DFT results

Within WC, TiZr (P2$_1$/m, monoclinic) (same cell size and shape as TiTa) (remark: doubtful) is found to have a mean carrier speed at the Fermi energy of 2.509 10⁵ m/s.

Within HSE, omega-Ti (uniaxial [1-100] strain of +2.4%, laterally clamped) is found to have a mean carrier speed at the Fermi energy of 2.101 10⁵ m/s, an E$_{strained}$ − E$_{unstrained}$ of 6.424 meV atom⁻¹ and a uniaxial stress (+ tensile, − compressive) of 5.232 GPa.

ScNb2Si (P4/mmm) (on the lattice of ScNb2Al) was studied in optB88-vdW (remark: doubtful), where its mean carrier speed at the Fermi energy equals 2.926 10⁵ m/s.

Within GGA-PBEsol, Mo$_2$SiGe (Amm2, orthorhombic) (remark: doubtful) is found to have a mean carrier speed at the Fermi energy of 3.407 10⁵ m/s.

Within rev-vdW-DF2, LiCu$_3$ (Pm-3m, cubic) (remark: doubtful) is found to have a mean carrier speed at the Fermi energy of 7.437 10⁵ m/s.

Within r²SCAN, La$_2$RuSe (P4/mmm, tetragonal) (remark: doubtful) is found to have a mean carrier speed at the Fermi energy of 3.240 10⁵ m/s.

LuLaC$_2$ (R-3m, rhombohedral) was studied in r²SCAN (remark: doubtful), where its mean carrier speed at the Fermi energy equals 3.089 10⁵ m/s.

Ti3Pd (I4/mmm) was studied in OFR2, where its mean carrier speed at the Fermi energy equals 1.901 10⁵ m/s.

Al$_2$ScSn (P4/mmm, tetragonal) was studied in SOGGA (remark: doubtful), where its mean carrier speed at the Fermi energy equals 5.945 10⁵ m/s.

SrCa$_2$Si (P4/mmm, tetragonal) was studied in GGA-PBEsol, where its mean carrier speed at the Fermi energy equals 3.552 10⁵ m/s, its orientationally averaged unscreened plasma frequency equals 3.676 eV, its intraband plasma frequency ω$_p$ (E ∥ ab) equals 3.745 eV, its intraband plasma frequency ω$_p$ (E ∥ c) equals 3.532 eV, its bulk resistivity × MFP, directional mean equals 17.84 10⁻¹⁶ Ω m² and its product of resistivity and electron mean free path in the ab plane equals 19.02 10⁻¹⁶ Ω m².

Within LDA, PtCu3 (Pm-3m) (at 3 GPa) (remark: doubtful) is found to have a mean carrier speed at the Fermi energy of 5.692 10⁵ m/s.

ZrGe (Cmcm, orthorhombic) was studied in GGA-PBEsol (remark: doubtful), where its mean carrier speed at the Fermi energy equals 4.293 10⁵ m/s.

Within MN12-SX, Ir$_3$Li (P4/mmm, tetragonal) is found to have a mean carrier speed at the Fermi energy of 6.243 10⁵ m/s.

CaGe (Cmcm, orthorhombic) ((001) in-plane biaxial strain of +3%) was studied in r²SCAN-L (remark: doubtful), where its mean carrier speed at the Fermi energy equals 3.771 10⁵ m/s.

TiHf2Ga (P4/mmm) (on the lattice of TiNb2Ga) was studied in HSE (remark: doubtful), where its mean carrier speed at the Fermi energy equals 2.792 10⁵ m/s.

Within r²SCAN, Zn$_2$Ga (P-3m1, trigonal) is found to have a mean carrier speed at the Fermi energy of 12.76 10⁵ m/s, an orientationally averaged unscreened plasma frequency of 10.53 eV, an intraband plasma frequency ω$_p$ (E ∥ ab) of 11.39 eV, an intraband plasma frequency ω$_p$ (E ∥ c) of 8.547 eV, a bulk resistivity × MFP, directional mean of 7.074 10⁻¹⁶ Ω m² and a product of resistivity and electron mean free path in the ab plane of 6.263 10⁻¹⁶ Ω m².

SrCu (R-3m, rhombohedral) was studied in r²SCAN (remark: doubtful), where its mean carrier speed at the Fermi energy equals 4.668 10⁵ m/s.

Within LAK, WRuNi$_2$ (P4/mmm, tetragonal) (remark: doubtful) is found to have a mean carrier speed at the Fermi energy of 2.739 10⁵ m/s.

Within GGA-PBEsol, Sc2AuIn (P4/mmm) (at 1 GPa) (remark: doubtful) is found to have a mean carrier speed at the Fermi energy of 3.185 10⁵ m/s.

Within GGA-PBEsol, V$_2$CuSi (P4/mmm, tetragonal) (remark: doubtful) is found to have a mean carrier speed at the Fermi energy of 3.687 10⁵ m/s and a ρ$_{0λ}$ along c of 13.07 10⁻¹⁶ Ω m².

Within r²SCAN, Ni$_2$AuAl (P4/mmm, tetragonal) is found to have a mean carrier speed at the Fermi energy of 2.555 10⁵ m/s.

Within GGA-PBEsol, PtCuSb$_2$ (P-3m1, trigonal) (same cell size and shape as NiCuSb$_2$) (remark: doubtful) is found to have a mean carrier speed at the Fermi energy of 8.146 10⁵ m/s.

Within optB88-vdW, AgMg$_2$Ga (R3m, rhombohedral) is found to have a mean carrier speed at the Fermi energy of 8.699 10⁵ m/s.

Within r²SCAN+rVV10, IrCu$_3$ (Pm-3m, cubic) is found to have a mean carrier speed at the Fermi energy of 3.852 10⁵ m/s.

MgZr$_3$ (Pmm2, orthorhombic) was studied in r²SCAN+SOC, where its mean carrier speed at the Fermi energy equals 1.979 10⁵ m/s.

Within GGA-PBEsol, GeSb (Fm-3m, cubic) (same cell size and shape as AuSb) (remark: doubtful) is found to have a mean carrier speed at the Fermi energy of 14.86 10⁵ m/s.

LaAlSn (P-6m2, hexagonal) was studied in vdW-DF3-opt1 (remark: doubtful), where its mean carrier speed at the Fermi energy equals 3.563 10⁵ m/s.

Within r²SCAN-L, AgIn$_2$ (P4/mmm, tetragonal) (remark: doubtful) is found to have a mean carrier speed at the Fermi energy of 10.47 10⁵ m/s.

Within MS0, Ca$_2$AgZn (P4/mmm, tetragonal) (remark: doubtful) is found to have a mean carrier speed at the Fermi energy of 5.516 10⁵ m/s.

Within WC, BaSr2Zn (P4mm) (remark: doubtful) is found to have a mean carrier speed at the Fermi energy of 2.848 10⁵ m/s.

Within HSE, L12 TiPt$_3$ (Pm-3m, cubic) is found to have a mean carrier speed at the Fermi energy of 3.543 10⁵ m/s.

OsSi$_2$ (P4/mmm, tetragonal) was studied in LDA (remark: doubtful), where its mean carrier speed at the Fermi energy equals 4.523 10⁵ m/s.